{"compound": "Cd2ZnTe3", "space_group": "I-4m2", "method": "DFT-PBE", "computed band gap Eg [eV]": 0.66}
{"compound": "TaMo3S5Se3", "space_group": "Pm", "system": "+0.75% uniaxial deformation along [001]", "method": "PBE+rVV10L", "computed band gap Eg [eV]": 0.00}
{"compound": "BaScGa8", "space_group": "C2/m", "method": "optB88-vdW", "computed band gap Eg [eV]": 0.00}
{"compound": "RuCoNiAl6", "space_group": "P3m1", "system": "with the lattice vectors of RuCoNiSi6", "method": "DFT-PBEsol", "computed band gap Eg [eV]": 0.00}